Computed values

Mg30MnCrO32 [No. 123] was studied in r²SCAN+U (remark: without scattering by spins), where its lattice thermal conductivity along a at 300 K by the Boltzmann equation in r2SCAN+U equals 24.27 W/(m K), its lattice thermal conductivity along b at 300 K by the Boltzmann equation in r2SCAN+U equals 24.27 W/(m K), its lattice thermal conductivity along c at 300 K by the Boltzmann equation in r2SCAN+U equals 21.68 W/(m K), its lattice thermal conductivity in its best direction at 300 K by the Boltzmann equation in r2SCAN+U equals 24.27 W/(m K) and its mean lattice thermal conductivity with one isotope of each element at 300 K by the Boltzmann equation in r2SCAN+U equals 24.15 W/(m K).